DFT results

Within r2SCAN, a neutral Co vacancy (V_Co) in SrCoSi in P4/nmm, No. 129 (24-atom cell) is found to have a D(E) averaged from about 0.4 eV below to about 0.4 eV above E_F of 0.612 states/eV per atom.